Relaxed structures from a DFT study of one Ca atom on free-standing monolayer 1T-PtS2 with two S vacancies, one in each face and as close as they can be

They can include metastable forms and reference structures, such as a clean host or a free molecule. Learned potentials proposed many of the starting structures, and made any amorphous part.

A slab (CaPt16S30), relaxed in r2SCAN+rVV10:
47
Lattice="14.0943 0 0 -7.0471 12.206 0 0 0 16" pbc="T T F"
S 0.816 2.374 6.437
S -2.65 8.635 6.443
S 0.878 8.63 6.449
S -4.42 11.678 6.398
S 4.447 2.577 6.503
S 2.615 5.504 6.501
S -0.897 5.555 6.527
S 9.68 5.569 6.521
S 4.44 8.683 6.485
S 7.877 8.748 6.51
S -0.864 11.711 6.467
S 2.681 11.724 6.483
S 11.532 2.532 6.594
S 7.948 2.555 6.552
S 6.123 5.602 6.58
Pt 13.196 1.004 7.244
Pt 2.597 1.408 7.639
Pt -0.891 7.623 7.711
Pt 2.638 7.607 7.698
Pt 9.657 7.677 7.706
Pt -2.657 10.675 7.664
Pt 0.901 10.676 7.702
Pt -6.173 10.914 7.7
Pt 6.159 1.52 7.757
Pt 9.719 1.541 7.774
Pt 0.828 4.516 7.768
Pt -2.647 4.588 7.822
Pt 4.381 4.552 7.804
Pt 7.914 4.592 7.795
Pt 6.175 7.7 7.781
Pt 4.412 10.692 7.771
S 4.359 0.472 8.935
S 11.592 0.501 8.873
S 0.887 6.6 8.947
S 2.637 9.627 8.928
S -0.877 9.656 8.947
S 7.939 0.487 8.981
S 2.563 3.419 9.012
S 6.157 3.547 9.043
S 9.678 3.564 9.044
S 4.387 6.633 9
S -2.692 6.684 8.969
S 7.932 6.663 9.008
S -4.378 9.694 8.954
S 6.225 9.819 8.952
S -0.908 3.991 9.322
Ca 0.3 1.639 9.602

A slab (CaPt16S30), relaxed in r2SCAN+rVV10:
47
Lattice="14.0943 0 0 -7.0471 12.206 0 0 0 16" pbc="T T F"
S 11.296 2.61 6.236
S 7.907 8.497 6.247
S 0.877 2.5 6.31
S -0.875 5.59 6.309
S -2.643 8.655 6.31
S 0.914 8.665 6.317
S -4.438 11.715 6.307
S 7.951 2.533 6.411
S 4.422 2.556 6.392
S 2.67 5.602 6.355
S 6.165 5.627 6.414
S 9.695 5.602 6.372
S 4.463 8.707 6.381
S -0.86 11.72 6.354
S 2.722 11.721 6.38
Pt 2.605 1.5 7.524
Pt 0.886 4.567 7.548
Pt -0.867 7.637 7.548
Pt -2.647 10.691 7.548
Pt -0.754 1.481 7.579
Pt 6.159 1.529 7.635
Pt 9.716 1.542 7.638
Pt -2.631 4.566 7.574
Pt 4.401 4.572 7.637
Pt 7.937 4.587 7.628
Pt -4.41 7.65 7.577
Pt 2.674 7.656 7.582
Pt 6.192 7.651 7.642
Pt 0.919 10.696 7.581
Pt -6.136 10.817 7.577
Pt 4.473 10.724 7.651
S 4.343 0.486 8.839
S 11.583 0.539 8.823
S -0.854 3.54 8.781
S 2.591 3.516 8.839
S -2.61 6.632 8.827
S 0.885 6.623 8.808
S -4.404 9.701 8.787
S -0.867 9.661 8.809
S 2.635 9.66 8.841
S 6.258 9.773 8.825
S 7.94 0.498 8.877
S 6.171 3.564 8.892
S 9.715 3.581 8.864
S 4.4 6.63 8.879
S 7.957 6.628 8.867
Ca 0.182 0.114 9.764

A slab (CaPt16S30), relaxed in r2SCAN+rVV10:
47
Lattice="14.0943 0 0 -7.0471 12.206 0 0 0 16" pbc="T T F"
S 4.446 8.609 6.023
S 4.426 2.527 6.148
S 2.619 5.506 6.092
S 6.21 5.516 6.149
S 0.856 8.646 6.054
S -2.68 8.66 6.081
S 7.891 8.658 6.075
S -4.519 11.737 6.078
S -0.904 11.722 6.102
S 2.692 11.719 6.111
S 0.807 2.499 6.193
S 7.994 2.516 6.221
S 9.72 5.533 6.199
S -0.928 5.587 6.207
S 11.631 2.53 6.379
Pt 13.357 1.249 7.285
Pt 2.567 1.505 7.312
Pt 2.64 7.611 7.272
Pt 6.176 7.619 7.334
Pt 9.654 7.673 7.349
Pt 4.437 10.57 7.309
Pt -2.712 10.707 7.304
Pt 0.886 10.681 7.312
Pt 7.832 10.779 7.287
Pt 6.15 1.508 7.405
Pt 4.386 4.538 7.382
Pt 0.875 4.593 7.422
Pt 7.922 4.563 7.446
Pt -0.9 7.668 7.351
Pt 9.772 1.482 7.464
Pt -2.61 4.627 7.559
S 11.618 0.294 8.539
S -4.462 9.721 8.547
S 6.182 9.676 8.523
S 4.329 0.494 8.589
S 7.942 0.465 8.621
S 2.614 3.518 8.625
S 4.385 6.613 8.564
S 7.918 6.638 8.631
S 0.907 6.702 8.59
S 2.558 9.581 8.566
S -0.905 9.699 8.565
S 6.142 3.544 8.669
S -2.688 6.751 8.651
S 9.681 3.542 8.777
S -0.787 4.184 9.053
Ca 11.766 2.4 9.977

A slab (CaPt16S30), relaxed in r2SCAN+rVV10:
47
Lattice="14.0943 0 0 -7.0471 12.206 0 0 0 16" pbc="T T F"
S 1.278 2.542 6.46
S 11.026 2.549 6.597
S -0.892 5.598 6.62
S 2.731 5.638 6.749
S -2.639 8.629 6.741
S -4.323 11.654 6.694
Pt -0.884 2.092 6.804
S 4.508 2.593 6.784
S 9.615 5.628 6.78
S 7.905 8.608 6.758
S 0.909 8.654 6.77
S -0.849 11.698 6.826
S 7.873 2.544 6.852
S 6.146 5.652 6.853
S 4.442 8.752 6.866
S 2.651 11.695 6.891
Pt 0.947 4.548 7.831
Pt 2.691 1.412 7.924
Pt 11.374 4.561 7.896
Pt -6.011 10.723 7.934
Pt -4.413 7.648 8.022
Pt -0.872 7.594 7.96
Pt 2.662 7.64 8.033
Pt -2.616 10.642 8.012
Pt 6.145 1.508 8.108
Pt 9.594 1.517 8.125
Pt 4.406 4.576 8.069
Pt 7.892 4.604 8.07
Pt 6.184 7.696 8.09
Pt 0.891 10.655 8.084
Pt 4.399 10.707 8.176
S -0.862 3.316 8.719
S 2.59 3.486 9.194
S 0.859 6.528 9.188
S -2.611 6.566 9.206
S 4.35 0.44 9.297
Ca -0.296 0.622 9.342
S 6.149 3.562 9.347
S 9.678 3.604 9.28
S 4.405 6.639 9.321
S 7.937 6.648 9.317
S -4.328 9.649 9.288
S -0.873 9.571 9.297
S 6.288 9.832 9.266
S 7.87 0.459 9.39
S 2.564 9.594 9.363
S 11.166 0.414 9.54

A slab (CaPt16S30), relaxed in r2SCAN+rVV10:
47
Lattice="14.0943 0 0 -7.0471 12.206 0 0 0 16" pbc="T T F"
S 7.902 8.396 6.248
S -4.572 11.756 6.342
S 0.824 2.539 6.352
S 4.525 2.608 6.384
S -0.899 5.603 6.38
S 2.66 5.612 6.401
S -2.687 8.675 6.362
S 0.88 8.68 6.367
S 4.446 8.694 6.424
S -0.905 11.733 6.421
S 7.949 2.506 6.506
S 11.488 2.496 6.47
S 6.179 5.586 6.451
S 9.706 5.585 6.454
S 2.721 11.721 6.457
Pt 2.555 1.583 7.519
Pt 0.863 4.588 7.604
Pt 9.659 7.631 7.631
Pt -0.903 7.658 7.601
Pt 2.649 7.663 7.629
Pt -2.732 10.719 7.577
Pt 0.887 10.704 7.639
Pt 7.758 10.854 7.617
Pt -0.709 1.419 7.721
Pt 6.163 1.538 7.717
Pt 9.763 1.512 7.744
Pt -2.616 4.557 7.673
Pt 4.411 4.589 7.679
Pt 7.948 4.567 7.699
Pt 6.177 7.632 7.673
Pt 4.463 10.694 7.734
S -4.526 9.738 8.784
S -0.935 9.693 8.842
S 4.263 0.521 8.876
S 11.605 0.485 8.946
S 2.587 3.547 8.87
S -0.826 3.554 8.895
S -2.626 6.633 8.893
S 0.858 6.646 8.86
S 4.378 6.642 8.926
S 7.935 6.615 8.916
S 2.618 9.67 8.88
S 6.209 9.708 8.883
S 7.946 0.494 8.952
S 6.167 3.578 8.955
S 9.731 3.564 8.964
Ca 1.48 0.11 9.752

A slab (CaPt16S30), relaxed in r2SCAN+rVV10:
47
Lattice="14.0943 0 0 -7.0471 12.206 0 0 0 16" pbc="T T F"
S 11.215 2.649 6.244
S 0.846 2.365 6.345
S 4.521 2.612 6.387
S -0.877 5.54 6.363
S 2.662 5.554 6.422
S -2.642 8.624 6.38
S 0.912 8.627 6.368
S -4.433 11.647 6.351
S -0.855 11.703 6.403
S 2.707 11.709 6.426
S 7.927 2.556 6.452
S 6.145 5.628 6.507
S 9.691 5.61 6.453
S 4.465 8.702 6.458
S 7.908 8.701 6.47
Pt 2.649 1.419 7.519
Pt 13.279 1.289 7.625
Pt 0.87 4.478 7.579
Pt 11.439 4.548 7.632
Pt -0.864 7.594 7.602
Pt 2.668 7.621 7.64
Pt -2.64 10.657 7.605
Pt 0.916 10.668 7.63
Pt 6.18 1.524 7.681
Pt 9.699 1.533 7.675
Pt 4.414 4.567 7.718
Pt 7.931 4.597 7.7
Pt -4.407 7.659 7.673
Pt 6.193 7.698 7.743
Pt 4.449 10.724 7.734
Pt -6.169 10.878 7.721
S -0.877 3.416 8.784
S 0.882 6.548 8.843
S 4.364 0.465 8.871
S 7.942 0.469 8.928
S 11.511 0.522 8.887
S 2.583 3.429 8.877
S 9.697 3.564 8.918
S -2.613 6.614 8.894
S -0.86 9.624 8.861
S 2.638 9.637 8.882
S -4.38 9.711 8.895
S 6.225 9.806 8.945
S 6.183 3.551 8.957
S 4.404 6.633 8.952
S 7.953 6.643 8.963
Ca 0.84 1.232 9.756

A slab (CaPt16S30), relaxed in r2SCAN+rVV10:
47
Lattice="14.0943 0 0 -7.0471 12.206 0 0 0 16" pbc="T T F"
Ca 12.533 0.557 6.396
S 11.099 2.78 6.679
S -0.873 5.606 6.957
S 2.661 5.573 7.02
S 9.657 5.672 7.029
S 0.903 8.647 6.957
S 7.894 8.635 7.045
S -2.683 8.667 6.991
S -0.884 11.722 6.999
S 2.813 11.694 6.991
S 0.823 2.418 7.13
S 4.444 2.527 7.073
S 7.942 2.53 7.053
S 6.176 5.585 7.052
S 4.464 8.667 7.066
S -4.567 11.724 7.05
Pt 2.634 1.526 8.23
Pt 9.776 1.539 8.233
Pt -2.644 4.585 8.177
Pt 0.858 4.559 8.228
Pt -0.881 7.647 8.205
Pt 2.657 7.631 8.244
Pt -2.704 10.708 8.218
Pt 0.921 10.687 8.196
Pt 6.193 1.518 8.302
Pt 4.404 4.557 8.297
Pt 7.944 4.581 8.288
Pt 6.183 7.636 8.335
Pt -4.424 7.679 8.293
Pt 7.732 10.8 8.302
Pt 4.536 10.659 8.364
Pt -0.414 1.279 8.757
S -0.907 3.484 9.406
S 0.865 6.6 9.449
S -0.86 9.704 9.419
S 4.36 0.496 9.515
S 8.026 0.486 9.5
S 2.607 3.54 9.518
S 9.738 3.554 9.473
S -2.61 6.606 9.479
S 4.39 6.602 9.532
S 2.597 9.642 9.498
S -4.462 9.757 9.489
S 11.637 0.479 9.564
S 6.188 3.553 9.55
S 7.946 6.611 9.556
S 6.196 9.661 9.604
